Calculated properties

| formula | system | functional | remark | min. Cu-Cu bond distance [Å] | maximum bond distance r_max(Cu–Cu) [Å] | interatomic distance of the Cu-Al bond (substrate to adsorbate) [Å] |
|---|---|---|---|---|---|---|
| pristine Cu(111) | surface Cu atom (bonded to 9 Cu, and to Al of the adsorbate; level with the adsorbate-free surface's top heavy atom; one of 3 alike) beside reacted Al2Cl6 (split into Al2Cl5 (on Cu) and Cl (on Cu)), θ = 1.14 nm⁻² | r2SCAN+rVV10 | other products may be lower | 2.48 | 2.56 | 2.56 |